DFT results

formula, space group, system, theory, remark, result
ScTiNi2, "P4/mmm, No. 123", -, OFR2, -, density of states N(E) averaged over approximately E_F ± 0.2 eV 0.943 states/eV per atom; mean Fermi velocity ⟨v_F⟩ 3.388 10⁵ m/s
Ru4LiGaGe2, "P4/mmm, No. 123", -, vdW-DF3-opt2, -, density of states N(E) averaged over approximately E_F ± 0.2 eV 0.870 states/eV per atom
Ag3Cu, "Pmmn, No. 59", -, HSE06 hybrid DFT, -, density of states N(E) averaged over approximately E_F ± 0.2 eV 0.243 states/eV per atom
BaIrRhO6, P312, at 8 GPa, DFT (PBEsol), "doubtful: the average over energy may be far from the value at the Fermi level itself, and can even change the other way", density of states N(E) averaged over approximately E_F ± 0.2 eV 0.600 states/eV per atom
SnGeC4, Cm, -, AM05, -, density of states N(E) averaged over approximately E_F ± 0.2 eV 0.177 states/eV per atom
Mn2Ir4GaAl, "P4/mmm, No. 123", -, HSE06 hybrid DFT, -, density of states N(E) averaged over approximately E_F ± 0.2 eV 0.283 states/eV per atom; spin polarisation near the Fermi level 56.31 %; largest atomic spin magnetic moment 4.092 μ_B
MgVIr4Ga2, P4/mmm, -, r2SCAN meta-GGA, -, density of states N(E) averaged over approximately E_F ± 0.2 eV 0.358 states/eV per atom; spin polarisation near the Fermi level 69.03 %; largest atomic spin magnetic moment 1.113 μ_B
Sn2Si4GeC, Pm, at 6 GPa, vdW-DF3-opt1, -, density of states N(E) averaged over approximately E_F ± 0.2 eV 0.115 states/eV per atom
MnCu4S5, "I-4, No. 82", (001) plane strained biaxially by -2%, BEEF-vdW, -, density of states N(E) averaged over approximately E_F ± 0.2 eV 0.506 states/eV per atom; spin polarisation near the Fermi level 31.28 %; largest atomic spin magnetic moment 1.803 μ_B
SrScAg2Ga2, "P-3m1, No. 164", +1.5% uniaxial strain parallel to [0001], r2SCAN meta-GGA, -, density of states N(E) averaged over approximately E_F ± 0.2 eV 0.482 states/eV per atom; E_strain 1.376 meV atom⁻¹; σ_uniaxial (tensile > 0) 1.286 GPa
epsilon-Fe, -, -, r2SCAN meta-GGA, -, density of states N(E) averaged over approximately E_F ± 0.2 eV 1.141 states/eV per atom; mean Fermi velocity ⟨v_F⟩ 3.754 10⁵ m/s
PtGeO2, "P4/nmm, No. 129", -, rev-vdW-DF2, -, density of states N(E) averaged over approximately E_F ± 0.2 eV 0.640 states/eV per atom
A15 Ti3Ir, -, "+2.25% [110] uniaxial strain, lateral dimensions fixed", r²SCAN-L, "doubtful: the cells may differ in a second way, such as a distortion that only some of them made, so their differences needn't come from the stated change", density of states N(E) averaged over approximately E_F ± 0.2 eV 1.355 states/eV per atom
Ta4Ti5, "I4/mmm, No. 139", -, HSE06 hybrid DFT, -, density of states N(E) averaged over approximately E_F ± 0.2 eV 1.384 states/eV per atom
Zr3O, "R-3c, No. 167", "+3% (11-20) biaxial strain, out-of-plane dimension fixed", HSE06 hybrid DFT, -, density of states N(E) averaged over approximately E_F ± 0.2 eV 0.278 states/eV per atom; E_strain 30.99 meV atom⁻¹; avg. in-plane stress (+ = tension) 8.626 GPa
TaMo6, "Fmmm, No. 69", -, HISS, -, density of states N(E) averaged over approximately E_F ± 0.2 eV 0.379 states/eV per atom
Li2RhGa, "F-43m, No. 216", (001) plane strained biaxially by +1.2%, HSE12s, -, density of states N(E) averaged over approximately E_F ± 0.2 eV 0.277 states/eV per atom; mean Fermi velocity ⟨v_F⟩ 9.290 10⁵ m/s; E_strain -0.020 meV atom⁻¹; avg. in-plane stress (+ = tension) 0.581 GPa
Sc2C, "P-3m1, No. 164", "-2.25% (0001) biaxial strain, out-of-plane dimension fixed", WC, -, density of states N(E) averaged over approximately E_F ± 0.2 eV 0.843 states/eV per atom; mean Fermi velocity ⟨v_F⟩ 2.146 10⁵ m/s
Y2Ir6B, Fm-3m, +2% biaxial strain in the (001) plane, r²SCAN+SOC, -, density of states N(E) averaged over approximately E_F ± 0.2 eV 0.507 states/eV per atom; E_strain 14.07 meV atom⁻¹; avg. in-plane stress (+ = tension) 7.136 GPa
Nb2V3Fe, R-3m, +1.6% biaxial strain in the (0001) plane, DFT-LDA, -, density of states N(E) averaged over approximately E_F ± 0.2 eV 0.937 states/eV per atom
AuAg2SnBi, P3m1, on the lattice of AuIn2SnBi, r²SCAN+rVV10, -, density of states N(E) averaged over approximately E_F ± 0.2 eV 0.451 states/eV per atom
WMo2Te6, "C2/m, No. 12", -, rVV10, "doubtful: the average over energy may be far from the value at the Fermi level itself, and can even change the other way", density of states N(E) averaged over approximately E_F ± 0.2 eV 0.594 states/eV per atom
HfZrIr2Co2Cd2, P-4m2, on the lattice of HfZrIr2Co2In2, PBEsol+SOC, -, density of states N(E) averaged over approximately E_F ± 0.2 eV 0.407 states/eV per atom
CaNbO3, Pm-3m, on the lattice of CaVO3, DFT (PBEsol), -, density of states N(E) averaged over approximately E_F ± 0.2 eV 0.188 states/eV per atom
NbRhCu4, F-43m, -, WC, -, density of states N(E) averaged over approximately E_F ± 0.2 eV 0.292 states/eV per atom
CdRhSi2, "P4/nmm, No. 129", keeping the ZnRhSi2 lattice, r²SCAN+SOC, -, density of states N(E) averaged over approximately E_F ± 0.2 eV 0.254 states/eV per atom
NaCl-type SnAs, -, -, SCAN+rVV10, -, density of states N(E) averaged over approximately E_F ± 0.2 eV 0.297 states/eV per atom; mean Fermi velocity ⟨v_F⟩ 15.84 10⁵ m/s
Sr2PtLi, "R3m, No. 160", -, optB86b-vdW, -, density of states N(E) averaged over approximately E_F ± 0.2 eV 0.657 states/eV per atom
ZrTa3C4, "Pm-3m, No. 221", keeping the Ta3MoC4 lattice, HSE06 hybrid DFT, -, density of states N(E) averaged over approximately E_F ± 0.2 eV 0.211 states/eV per atom
Sr, Im-3m, "+1.5% biaxial strain in the (111) plane, other dimensions held", DFT (PBEsol), -, density of states N(E) averaged over approximately E_F ± 0.2 eV 1.227 states/eV per atom; mean Fermi velocity ⟨v_F⟩ 2.717 10⁵ m/s; E_strain 1.375 meV atom⁻¹; avg. in-plane stress (+ = tension) 0.517 GPa
Ag2NiSn, P3m1, -, r2SCAN meta-GGA, -, density of states N(E) averaged over approximately E_F ± 0.2 eV 0.363 states/eV per atom
Pt2Pd3, I4/mmm, -, HSE06 hybrid DFT, -, density of states N(E) averaged over approximately E_F ± 0.2 eV 1.210 states/eV per atom; G_H 40.02 GPa; Hill Young's modulus E_H 113.1 GPa; C11 290.0 GPa; C12 167.7 GPa; C13 192.3 GPa